sphalerite (zinc(II) sulfide), Al-Ag pair (Al_Zn–Ag_Zn), charge 0, atom: Ag with 4 S at 2.48 to 2.51 Å, part of the defect / r²SCAN ΔSCF (remark: such values missed their lab check, which had only other elements) / Ag 3d XPS chemical shift vs. Ag on the Zn site (q = -1): 0.47 eV / initial-state contribution to the Ag 3d core-level shift relative to substitutional Ag on the Zn site in charge state -1: 0.47 eV / final-state contribution to the Ag 3d core-level shift relative to Ag on the Zn site in charge state -1: 0.00 eV